Within ωB97M(2) with measured sublimation enthalpies and rev-vdW-DF2's formation energy of the solid, the reaction Ta((CH3)3CN)(N(CH3)2)3(g) + 3 [Al(CH3)2Cl]2(g) → Al3Ta(s) + 3 Al(CH3)Cl2(g) + CH3C(CH2)CH3(g) + 3 CH3NCH2(g) + 3/2 C2H4(g) + HCN(g) + 2 H2(g) + 5 CH4(g) (remark: the same calculation in ωB97M-V missed its lab check) is found to have a reaction enthalpy at 298 K of 8.90 eV.
Within ωB97M-V with measured sublimation enthalpies, the reaction Ir(CH2CHCH2)3(g) + 9/2 N2H4(g) → Ir(s) + 9 HCN(g) + 12 H2(g) (remark: this method missed its lab check) is found to have a reaction enthalpy at 298 K of 6.57 eV.
Mo(s) formation from MoCl₄(g) and 4 SiH(CH₃)₃(g) with 4 SiCl(CH₃)₃(g) and 2 H₂(g) as by-products was studied in CCSD(T) with measured sublimation enthalpies, where its reaction enthalpy at 298 K equals -4.77 eV.
Within ωB97M(2) with measured sublimation enthalpies and rev-vdW-DF2's formation energy of the solid, the reaction MoO2Br2(g) + 5 SiH3N(CH3)2(g) → MoSi2(s) + 5 CH3NCH2(g) + SiBr2(g) + 2 SiO(g) + 10 H2(g) (remark: the same calculation in ωB97M-V missed its lab check) is found to have a reaction enthalpy at 298 K of 7.69 eV.
Within ωB97M(2) with measured sublimation enthalpies, the reaction Rh(C2H4)2(acac)(g) → Rh(s) + 7/2 C2H4(g) + 2 CO(g) + 1/2 H2(g) (acac: acetylacetonate) (remark: the same calculation in ωB97M-V missed its lab check) is found to have a reaction enthalpy at 298 K of 2.49 eV.
Within ωB97M-V with measured sublimation enthalpies, the reaction Ta((CH3)3CN)(N(CH3)2)3(g) → Ta(s) + CH3C(CH2)CH3(g) + 3 CH3NCH2(g) + 2 H2(g) + 1/2 N2(g) (remark: this method missed its lab check) is found to have a reaction enthalpy at 298 K of 4.71 eV.
Within ωB97M(2) with measured sublimation enthalpies and rev-vdW-DF2's formation energy of the solid, the reaction NbF₅(gas) + 13/4 SiH₂Cl₂(gas) ⟶ NbSi₂(solid) + 5/4 SiF₄(gas) + 13/2 HCl(gas) (remark: the same calculation in ωB97M-V missed its lab check) is found to have a reaction enthalpy at 298 K of 0.40 eV.
the reaction 2 Ni(tmeda)Cl2(g) + 4 Si2Cl6(g) → Ni2Si(s) + 2 tmeda(g) + 7 SiCl4(g) (tmeda: tetramethylethylenediamine) was studied in ωB97M-V with measured sublimation enthalpies and rev-vdW-DF2's formation energy of the solid (remark: this method missed its lab check), where its reaction enthalpy at 298 K equals -3.20 eV.